DFT results

- initially clean Cu(110) with 11.2 N atoms added per nm², recoil ejection of N from the surface, kick along the outward normal to the N atom, which has 4 N-Cu bonds to the surface and is outermost, 0.72 nm² cell at 0 K, one trajectory after a recoil of 6.331 eV: r2SCAN molecular dynamics N kinetic energy perpendicular to the surface at 82.36 fs 0.55 eV